GaAl2Sb3 [Imm2, #44]
functional: GGA-PBE
volume: 30.2 Å³ per atom

CrCoNi2B4 [Pm], -0.75% biaxial strain in the (001) plane
functional: GGA-PBE
volume: 8.1 Å³ per atom

Sr2NiTl2O6 [I4/mmm, #139]
functional: PBE+U
volume: 15.2 Å³ per atom

FePdCo2 [I4/mmm, #139], biaxially strained by -2.4% in the (001) plane
functional: EAM (force field)
volume: 12.2 Å³ per atom

KCaWNbO6 [F-43m, #216]
functional: r2SCAN meta-GGA
volume: 12.5 Å³ per atom

SnSi3 [P-4m2, #115], biaxially strained by +1.5% in the (001) plane
functional: r2SCAN meta-GGA
volume: 23.8 Å³ per atom

WCu [R-3m], -0.75% biaxial strain in the (0001) plane
functional: SevenNet-0 (machine-learned potential)
volume: 14.5 Å³ per atom

RuNi2Ge [Fm-3m, #225]
functional: GGA-PBE
volume: 12.5 Å³ per atom